La3Ti2AlO9 (P-3m1); PBEsol (remark: doubtful: it includes the strain energy of another functional's geometry); formation energy from the elements -3.26 eV atom⁻¹
TaTi3O8 (Pmmm); r2SCAN; formation energy from the elements -3.25 eV atom⁻¹
ordered SnS1.8Se0.2 (Cm), free-standing 2D crystal, 1L; PET-OMat-S (machine-learned potential) (remark: doubtful: it includes the strain energy of another functional's geometry); formation energy from the elements -0.38 eV atom⁻¹
ordered In0.5Ga0.5S0.25Se0.75 (Cm), free-standing 2D crystal, 1L; PBE+rVV10L (remark: doubtful: it includes the strain energy of another functional's geometry); formation energy from the elements -0.48 eV atom⁻¹
Ni12AlGeSi2 (I4/mmm); PBE; formation energy from the elements -0.41 eV atom⁻¹
Nb3MoO6 (R3); PBE+D2 (remark: doubtful: it includes the strain energy of another functional's geometry); formation energy from the elements -2.08 eV atom⁻¹
NbBiCl (P3m1), free-standing 2D crystal, 1L; PBE (remark: doubtful: it includes the strain energy of another functional's geometry); formation energy from the elements -0.39 eV atom⁻¹
MgZnCdO3 (Cm); r2SCAN; formation energy from the elements -1.85 eV atom⁻¹
ordered CaHf0.5Zr0.5S3 (Pmc21); LDA (remark: doubtful: it includes the strain energy of another functional's geometry); formation energy from the elements -1.93 eV atom⁻¹
Na3SbO4 (P2/c); PBE; formation energy from the elements -1.67 eV atom⁻¹ [measured: Na3SbO4 (phase not stated): formation enthalpy -346.4 kcal/mol]
platinum disulphide (P-3m1); PBE (remark: doubtful: it includes the strain energy of another functional's geometry); formation energy from the elements -0.33 eV atom⁻¹ [measured: formation enthalpy -26.4 kcal/mol (298 K)]
NbWS2Te2 (Cm); rev-vdW-DF2; formation energy from the elements -0.63 eV atom⁻¹
Sr2HfZrO6 (P4/mbm); PBEsol; formation energy from the elements -3.46 eV atom⁻¹
ordered In0.5Al0.125Ga0.375S0.25Se0.75 (P3m1); PET-OMat-S+D3(BJ) (machine-learned potential); formation energy from the elements -0.54 eV atom⁻¹
Ca4Te3Se (Pm-3m); PBEsol; formation energy from the elements -1.72 eV atom⁻¹
C40 NbSi2 (P6222); PBEsol; formation energy from the elements -0.66 eV atom⁻¹ [measured: formation enthalpy -32.1 kcal/mol, or -0.464 eV/atom (298 K)]
GeSiO4 (P321); r2SCAN; formation energy from the elements -2.39 eV atom⁻¹
SnCuO2 (P4mm); r2SCAN+D3(BJ) (remark: doubtful: it includes the strain energy of another functional's geometry); formation energy from the elements -0.87 eV atom⁻¹
ordered In0.6Al0.4P (Imm2); PBE; formation energy from the elements -0.38 eV atom⁻¹
oP10-iron tetraboride; LDA (remark: doubtful: it includes the strain energy of another functional's geometry); formation energy from the elements -0.27 eV atom⁻¹
MnP-type nickel monosilicide (Pnma); PBE; formation energy from the elements -0.50 eV atom⁻¹ [measured: formation enthalpy -89.6 kJ/mol (298 K)]
ordered W0.5Mo0.5Se2 (Pmmn), free-standing 2D crystal, 1L; r2SCAN+D3(BJ)-ATM; formation energy from the elements -0.63 eV atom⁻¹
SnGeS2Se2, sheet; r2SCAN (remark: doubtful: it includes the strain energy of another functional's geometry); formation energy from the elements -0.31 eV atom⁻¹
ordered PbS0.5Se0.5 (P4mm); PBEsol; formation energy from the elements -0.54 eV atom⁻¹